First-principles data

When the reaction Al(acnac)2* + Hacnac(g) → Al(acnac)3* + H* (on O) (acnac = 4-iminopent-2-en-2-olate) at a top Al atom (originally bonded to 3 O) on clean a-Al₂O₃ (1.11 nm² surface cell) is calculated with rev-vdW-DF2//r2SCAN+rVV10 (remark: not checked against measurements; a state may be metastable; crowded by its periodic images; one patch of a glass that a learned potential made), the ligand uptake energy (negative = exothermic) is -0.84 eV.
When the reaction AlCl2* + F* + SiCl4(g) → AlCl3* + SiFCl3(g) at the added Al atom (originally bonded to 5 F) on α-AlF3(01-12) with one added AlF3 unit (1.92 nm² cell) is calculated with HSE06-D3(BJ)//r2SCAN+rVV10 (remark: not checked against measurements; a state may be metastable), the ligand uptake energy (negative = exothermic) is -0.07 eV.